{"compound": "trigonal MnPdCoFe3", "space_group": "P3m1, trigonal", "method": "r²SCAN", "density of states within about 0.2 eV of the Fermi energy [states/eV per atom]": 0.634, "spin polarisation of the electronic states near the Fermi level [%]": -58.28, "maximum atom-resolved spin moment [μ_B]": 3.712}